Simulation summary

formula & symmetry & case & theory & computed gap at face [eV] \\
\hline
CaMnTeO6 & P312 & (0001)-oriented surface, terminated by a half layer of Ca over 3 O & r2SCAN+U & 2.73 \\